DFT results

When the (100) surface of AlSb (space group I-4m2, no. 119) (film thickness 16.3 Å) is calculated with rev-vdW-DF2, the density of states within about 0.2 eV of the Fermi energy is 0.389 states/eV per atom.
We ran PBE on the (010) surface of NiPdSi2 (space group P2_1/m, no. 11) (film thickness 5.1 Å) and found that its density of states within about 0.2 eV of the Fermi energy is 0.368 states/eV per atom.
We ran PBEsol on the (001) surface of N5NbTi4 (space group Immm, no. 71) (film thickness 15.0 Å) and found that its density of states within about 0.2 eV of the Fermi energy is 0.422 states/eV per atom.
When 3R-NbS2 (space group R3m) is calculated with r2SCAN+rVV10, the density of states within about 0.2 eV of the Fermi energy is 0.912 states/eV per atom and the Fermi-surface average of v_F is 2.227 10⁵ m/s.
When a (0001) thin film of Ag (thickness ~10 Å, In replacing the outermost Ag atoms) is calculated with PBE (remark: doubtful), the density of states within about 0.2 eV of the Fermi energy is 0.379 states/eV per atom.
We ran PBE on the (100) surface of GaNi2Sb (space group Pmn2_1, no. 31) (film thickness 3.7 Å) and found that its density of states within about 0.2 eV of the Fermi energy is 0.691 states/eV per atom.
We ran LDA on the (100) surface of Fe3Ni2Pt (space group Cmmm, no. 65) (film thickness 7.3 Å) and found that its density of states within about 0.2 eV of the Fermi energy is 1.116 states/eV per atom, its DOS spin polarization near E_F is -68.39 % and its maximum site-projected spin moment is 3.075 μ_B.
We ran PBEsol+SOC on the (100) surface of Ag3Li (space group I4/mmm, no. 139) (film thickness 4.0 Å) (remark: doubtful: the k-mesh, or the interpolation on it, may be too coarse) and found that its density of states within about 0.2 eV of the Fermi energy is 0.197 states/eV per atom.
We ran PBE on the (100) surface of LuRu2Si2 (space group I4/mmm, no. 139) (film thickness 6.2 Å) and found that its density of states within about 0.2 eV of the Fermi energy is 0.692 states/eV per atom.
When AlGeSr (space group P-6m2, no. 187) is calculated with PBE, the density of states within about 0.2 eV of the Fermi energy is 0.421 states/eV per atom and the Fermi-surface average of v_F is 5.960 10⁵ m/s.
When VTaC2 (space group P4/mmm) is calculated with PBE, the density of states within about 0.2 eV of the Fermi energy is 0.511 states/eV per atom, the Fermi-surface average of v_F is 5.116 10⁵ m/s, the Hill shear modulus is 214.6 GPa, the VRH-averaged elastic modulus E is 522.7 GPa, the second-order elastic constant C11 is 588.8 GPa and the second-order elastic constant C12 is 224.3 GPa.
We ran LDA on the (11-20) surface of CGeSi2 (space group R3m, no. 160) (film thickness 5.0 Å) and found that its density of states within about 0.2 eV of the Fermi energy is 0.300 states/eV per atom.
When Mg (space group R-3m, no. 166) is calculated with PBE, the density of states within about 0.2 eV of the Fermi energy is 0.394 states/eV per atom.
When the (001) surface of MnP-type NiSi (film thickness 11.0 Å) is calculated with PBE, the density of states within about 0.2 eV of the Fermi energy is 0.394 states/eV per atom.
We ran LDA on FeNiPt2 (space group Pmmm, no. 47) and found that its density of states within about 0.2 eV of the Fermi energy is 1.218 states/eV per atom, its Fermi-surface average of v_F is 2.984 10⁵ m/s, its DOS spin polarization near E_F is -9.16 % and its maximum site-projected spin moment is 2.821 μ_B.
When the (110) surface of GePdPtSi (space group Pmc2_1, no. 26) (film thickness 9.3 Å) is calculated with r2SCAN, the density of states within about 0.2 eV of the Fermi energy is 0.333 states/eV per atom.
We ran r2SCAN on a (100) thin film of NbO4W (~11 Å thick ({110} of the parent tetragonal lattice)) and found that its density of states within about 0.2 eV of the Fermi energy is 0.476 states/eV per atom.
We ran PBEsol on the (010) surface of MoNb2W (space group Cmmm, no. 65) (film thickness 9.1 Å) and found that its density of states within about 0.2 eV of the Fermi energy is 0.922 states/eV per atom.
We ran PBEsol on the (100) surface of As2BaCoFe (space group I-4m2, no. 119) (film thickness 3.9 Å) (remark: doubtful) and found that its density of states within about 0.2 eV of the Fermi energy is 1.595 states/eV per atom.
We ran PBEsol on VTiO4 (space group Cmmm) and found that its density of states within about 0.2 eV of the Fermi energy is 0.461 states/eV per atom, its DOS spin polarization near E_F is 97.36 % and its maximum site-projected spin moment is 0.735 μ_B.
When the (100) surface of GeSiW (space group I4mm, no. 107) (film thickness 6.5 Å) is calculated with PBEsol, the density of states within about 0.2 eV of the Fermi energy is 0.731 states/eV per atom.
When the (11-20) surface of CdSb2Sn (space group R3m, no. 160) (film thickness 7.1 Å) is calculated with PBE, the density of states within about 0.2 eV of the Fermi energy is 0.546 states/eV per atom.
We ran revPBE on Al5Ni2 (space group R-3m, no. 166) and found that its density of states within about 0.2 eV of the Fermi energy is 0.374 states/eV per atom.
When N2TaZr (space group P-6m2, no. 187) is calculated with PBE, the density of states within about 0.2 eV of the Fermi energy is 0.375 states/eV per atom and the Fermi-surface average of v_F is 4.410 10⁵ m/s.
When the (110) surface of B2 AlRu (film thickness 12.6 Å) is calculated with LDA, the density of states within about 0.2 eV of the Fermi energy is 0.922 states/eV per atom.
When the (001) surface of Ta2MoSi6 (space group C222) (13.1 Å film) is calculated with r2SCAN+rVV10, the density of states within about 0.2 eV of the Fermi energy is 0.549 states/eV per atom.
When the (110) surface of CoFe2Ni (space group P4/mmm, no. 123) (film thickness 8.1 Å) is calculated with PBE, the density of states within about 0.2 eV of the Fermi energy is 0.798 states/eV per atom, the DOS spin polarization near E_F is -61.71 % and the maximum site-projected spin moment is 2.895 μ_B.
We ran WC on C2NbTa (space group P4/mmm, no. 123) and found that its density of states within about 0.2 eV of the Fermi energy is 0.336 states/eV per atom and its Fermi-surface average of v_F is 8.639 10⁵ m/s.
We ran r2SCAN on the (0001) surface of Cu3Ga (space group P6_3/mmc, no. 194) (film thickness 8.5 Å) and found that its density of states within about 0.2 eV of the Fermi energy is 0.335 states/eV per atom.
When the (010) surface of CN3NbTi3 (space group Cm, no. 8) (film thickness 7.5 Å) is calculated with r2SCAN, the density of states within about 0.2 eV of the Fermi energy is 0.440 states/eV per atom.
When the (111) surface of gamma′-Co3Ta (film thickness 4.1 Å) is calculated with PBE, the density of states within about 0.2 eV of the Fermi energy is 1.860 states/eV per atom.
When the (110) surface of PdPtZn2 (space group Pmmm, no. 47) (film thickness 6.6 Å) is calculated with PBE, the density of states within about 0.2 eV of the Fermi energy is 0.349 states/eV per atom.